Calculated properties

| compound | method | result |
|---|---|---|
| As_Si at the a-Ti0.50Si0.50/Si contact (plane 3, site 4, 4 Si neighbours, sample 14) | r2SCAN (VASP, relaxed) | segregation energy E_seg from the bulk -0.8 eV; ΦBn shift -0.0736 eV; ΔV (doped − undoped) 4.54 Å³ |
| P for Si in plane 5 (site 1, with 4 Si as neighbours) at a contact of amorphous Co0.50Si0.50 on Si, sample 1 | a tunnelling model on r2SCAN (our DFT code, unrelaxed) | log₁₀[ρc/(Ω cm²)] -9.47 |
| Sn impurity occupying Si site 8 in the amorphous Ti0.62Si0.38 contact film on Si (sample 2, neighbouring atoms: 8 Ti and 1 Si) | PET-MAD (a learned potential, unrelaxed) | segregation energy E_seg from the bulk 0.87 eV |
| a Σ13(320) grain boundary in Ir | r2SCAN (our DFT code, on a learned potential's structure) | specific resistance 0.3554 fΩ m² |
| C impurity occupying Si site 10 in the amorphous Ti0.33Si0.67 contact film on Si (sample 3, neighbouring atoms: 4 Ti and 4 Si) | r2SCAN (VASP, relaxed) | segregation energy E_seg from the bulk -1.14 eV; ΦBn shift -0.0889 eV; ΔV (doped − undoped) 3.23 Å³ |
| Sb_Si at the a-Ti0.50Si0.50/Si contact (plane 4, site 1, 4 Si neighbours, sample 14) | a tunnelling model on r2SCAN (VASP, relaxed, spin orbit: False) | log₁₀[ρc/(Ω cm²)] -9.50 |
| S for Si in the film (site 18, with 7 Ti and 2 Ge as neighbours) at a contact of amorphous Ti0.50(Si,Ge)0.50 on Si0.5Ge0.5, wide sample 4 | r2SCAN (VASP, relaxed) | segregation energy E_seg from the bulk -2.54 eV; ΦBn shift -0.0401 eV; ΔV (doped − undoped) 2.03 Å³ |
| a Σ7(123) grain boundary in Mo, second form, with C in hole 1 | PET-MAD (a learned potential) | E_seg per defect -1.59 eV; GB energy 1.48 J m-2; grain-boundary free volume 0.344 Å |